DFT results

neutral W atom interacting with a second neutral W atom in vacuum, lowest electronic state found, relative to the separated-atom limit; scalar-relativistic ωB97M-V (remark: not checked against measurements); interaction energy (1 Å apart): 263.0 eV
Si(100)-(2×1), with one OH and one H on each dimer, and every OH on the same side of the row, etch step (*Si)2(*SiH)Si(OH) + H2O(g) → (*Si)(*SiH)Si(OH)2 + *SiH (H2O breaking the Si-Si back bond), 1.18 nm² cell; r²SCAN+rVV10 (remark: this method missed its lab check on barriers); activation barrier (from the adsorbed state): 1.61 eV; transition-state energy (relative to the separated reactants): 0.91 eV; reverse barrier: 1.52 eV
bare monoclinic HfO₂(001) substrate, ordered monolayer of the alcohol C12H26O (R-OH → RO* + H*, R = dodecyl, H* on a surface anion), surface density 2.53 molecules per nm², 2 in each cell; optB88-vdW on rev-vdW-DF2 geometries (remark: this kind of calculation missed its lab check; such changes were mostly too negative; includes a rearrangement of the surface); change in work function on coating (the step in the vacuum level, with no band bending): -0.97 eV
Hf₀.₅Zr₀.₅O₂, tetragonal, S.G. P42/nmc, cation sites 12.5% Al and 12.5% Ta, fully relaxed, single Hf₁₂Zr₁₂Al₄Ta₄O₆₄ SQS; DFT-r2SCAN (remark: not checked against measurements; the tetragonal cell is distorted, and is tetragonal only on average); mean optical permittivity: 4.71
amorphous SiO2 with 4.1 OH per nm², reaction O-H* + AlMe2(OiPr) → O-AlMe(OiPr)* + CH4 (AlMe2(OiPr) = isopropoxodimethylaluminium) at a full inhibitor layer of acetic acid (bound by AcOH + OH* → C2H3O2* + H2O; 3.4 per nm²), less one molecule per cell,, 1.45 nm² cell; r²SCAN+rVV10 (remark: one patch of a glass that a learned potential made; the slab has a lower form); Bader charge of the reacting O atom at the transition state: -1.57 e; Bader charge of the reacting H atom at the transition state: 0.54 e; Bader charge of the reacting Al atom at the transition state: 2.48 e; Bader charge of the reacting C atom at the transition state: -0.69 e
surface reaction CH₃CH(CH₃)C(CH₃)CH₃_ads → CH₃C(CH₃)C(CH₃)CH₃_ads + H_ads on single-crystal Ru(0001); harmonic transition-state theory on r²SCAN+rVV10//rev-vdW-DF2 (remark: the same calculation in rev-vdW-DF2 missed its lab check on barriers; no saddle, as the path falls straight to the products); log10 of the forward rate constant in s⁻¹ (200 °C): 11.8; log10 of the forward rate constant in s⁻¹ (300 °C): 12.1; log10 of the forward rate constant in s⁻¹ (400 °C): 12.4; log10 of the backward rate constant in s⁻¹ (300 °C, per site at unit coverages): 5.5
amorphous phase of In-Ga-Zn-O with 1:2:1 cation stoichiometry, O atom (bonded to 3 Ga; 3.97 Å from the defect) at interstitial H (charge -1; as H on metal; nearest metals Zn at 1.5 Å, Ga at 2.1 Å, In at 3.3 Å, Zn at 3.4 Å and Ga at 3.5 Å); DFT-r2SCAN (remark: not checked against measurements; a learned potential made the glass; usually not the lowest form at this charge; includes a lasting rearrangement of the glass; without the cell's charged background, about 0.2 eV higher per unit of positive charge; with the core hole its sign may differ); initial-state O 1s binding-energy shift (relative to its element's mean in the defect-free film): 0.40 eV; initial-state O 1s binding-energy shift (relative to the same atom without the defect): 0.13 eV
the reaction IrCl(CO)* → Ir(CO)* + Cl* on Si-terminated IrSi(011) (axes b < a < c); optB88-vdW//rev-vdW-DF2 (remark: this method puts whole depositions too far uphill); reaction energy (each species adsorbed separately): -0.34 eV
ferroelectric orthorhombic (Pca2_1) Hf₀.₅Zr₀.₅O₂ with 1.56% uncompensated oxygen vacancies (per O site), (001) thin film under -2% biaxial strain, one quasirandom Hf₁₆Zr₁₆O₆₃ supercell; r²SCAN+rVV10; mean Born effective charge of Hf: 5.29 e; mean Born effective charge of Zr: 5.22 e; mean Born effective charge of O: -2.67 e
Pca2_1 ZrO₂ (101) slab in vacuum (8 cation layers), polar axis ∥ c, biaxial strain ε = -1.5%, 1 × (OH⁻ on the +P face, H⁺ on the −P face) added per 36 Å² surface cell; r²SCAN on r²SCAN+rVV10 geometries (remark: not checked against measurements; sensitive to the arrangement of H); vacuum level at the polarization's positive face minus that at its negative face: -0.02 eV
an isolated pair of neutral Li and Mo atoms, lowest electronic state found, classical scattering by the repulsive part of the potential, by centre-of-mass energy; scalar-relativistic ωB97M-V (remark: not checked against measurements); momentum-transfer cross section (at 100 eV): 1.96 Å²; momentum-transfer cross section (at 300 eV): 1.02 Å²; momentum-transfer cross section (at 1000 eV): 0.441 Å²; momentum-transfer cross section (at 3000 eV): 0.167 Å²
wurtzite-type AlN with magnesium substituted on 16.7% and tantalum on 8.33% of the cation sites, (0001) thin film under +1% biaxial strain, one quasirandom Al₃₆Mg₈Ta₄N₄₈ supercell; r²SCAN+rVV10 (remark: not checked against measurements); lattice constant a: 3.212 Å; lattice constant c: 4.982 Å